Calculated properties

Ta3W2 in I4/mmm | TM | density of electronic states g(E) within roughly 0.4 eV on either side of the Fermi level 0.927 states/eV per atom
NiCu3 intermetallic in P4/mmm, tetragonal, (110) face, film thickness 7.1 Å | r2SCAN | workfunction 4.68 eV
η-AuSn4(001) surface in Ccce, orthorhombic, film thickness 6.5 Å | PBEsol | computed electronic band gap 0.00 eV
hafnium titanium bismuth antimonide (Hf2Ti2BiSb) in I4mm, tetragonal, cadmium on the antimony site (CdSb), on 1 of 5 sublattice sites | r2SCAN-L | density of electronic states g(E) within roughly 0.4 eV on either side of the Fermi level 0.727 states/eV per atom
MgHfPtPd in F-43m | PET-OMat-S (machine-learned potential) | K0 142 GPa
titanium indium nitride (Ti6In2N) in P-3m1, trigonal, (10-10) face, film thickness 5.1 Å | LDA | density of electronic states g(E) within roughly 0.2 eV on either side of the Fermi level 1.817 states/eV per atom
ordered Cs1.5Rb0.5LiSb in Pm, monoclinic | PBEsol | max. Γ phonon freq. (computed cell) 432.3 cm⁻¹ | median ħω of optical transitions 2.715 eV | excess enthalpy over a mechanical mixture of Cmcm Cs2LiSb and Cmcm Rb2LiSb 2.316 meV atom⁻¹
Sr2Ag intermetallic in I4/mcm, tetragonal, (101) face, film thickness 13.2 Å | v2-sregTM | density of electronic states g(E) within roughly 0.2 eV on either side of the Fermi level 0.857 states/eV per atom
Ag8AsPSb in C2, monoclinic | r2SCAN | average distance from P to its 8 nearest neighbors 2.640 Å | average distance from As to its 8 nearest neighbors 2.708 Å
Br4I2Rb2Te(101) surface in I4/m, tetragonal, film thickness 6.4 Å | r2SCAN+rVV10 | surface energy σ 0.13 J m⁻²
AlAs3BGa in Pm, monoclinic, silicon on the gallium site (SiGa) (site 1 of 2), on 1 of 4 sublattice sites | r2SCAN | cell length a 6.634 Å | b lattice parameter 3.806 Å | length of lattice vector c 9.251 Å | average distance from the dopant site to its 4 nearest neighbors 2.361 Å | relative change in volume per atom -0.590 %
Sc4Zn intermetallic in I4/mmm, tetragonal, (101) face, film thickness 6.4 Å | r2SCAN | workfunction 2.91 eV